[r2SCAN+rVV10] InS in Pnma: magnetic moment = 0.00 μB/atom
[DFT-r2SCAN] TlLa₂VMo₂O₁₂ in P1̄: bulk modulus = 59 GPa
[r2SCAN+rVV10] ZnAlAsSe in P3m1: volume = 22.6 Å³/atom
[the Bethe-Salpeter equation for an X-ray absorption spectrum (on r2SCAN's bands)] (OF₂)(SF₆) in Cc: cross-section at the first peak of the O K edge by the Bethe-Salpeter equation = 10.42 Mb
[Boltzmann equation in PET-MAD, on a structure that the potential relaxed and DFT didn't] Zn₂Ga₂SnAs₄Se in I4̄m2, temperature: 300: mean lattice thermal conductivity at 300 K by the Boltzmann equation in a learned potential = 13.57 W/(m K), lattice thermal conductivity in its best direction at 300 K by the Boltzmann equation in a learned potential = 15.60 W/(m K), lattice thermal conductivity in its worst direction at 300 K by the Boltzmann equation in a learned potential = 9.50 W/(m K), ratio of the best direction's lattice thermal conductivity to the worst's at 300 K by the Boltzmann equation in a learned potential = 1.64, mean lattice thermal conductivity with one isotope of each element at 300 K by the Boltzmann equation in a learned potential = 14.01 W/(m K), mean width of the phonons, as a share of their frequency, at 300 K by the Boltzmann equation in a learned potential = 0.84 %
[DFT-HSE06] LaScSe₃ in Pnma: calculated least direct gap = 2.26 eV
[DFT-r2SCAN] C40 titanium disilicide: density = 4.12 g/cm³, energy above competing phases = 39 meV/atom, cohesive energy = 5.17 eV/atom, states at Fermi level = 0.39 per eV per atom [measured: TiSi2 (C54, Fddd): density = 4.12 g/cm³ (calculated from lattice constants, X-ray)]
[Boltzmann equation in r2SCAN] titanite-type CaSi₂O₅, temperature: 600: mean lattice thermal conductivity in r2SCAN at 600 K = 5.7 W/(m K), lattice thermal conductivity in its worst direction at 600 K by the Boltzmann equation in r2SCAN = 5.04 W/(m K), ratio of the best direction's lattice thermal conductivity to the worst's at 600 K by the Boltzmann equation in r2SCAN = 1.34, mean width of the phonons, as a share of their frequency, at 600 K by the Boltzmann equation in r2SCAN = 2.90 %, share of the lattice thermal conductivity that is tunnelling between modes at 600 K by the Boltzmann equation in r2SCAN = 17.00 %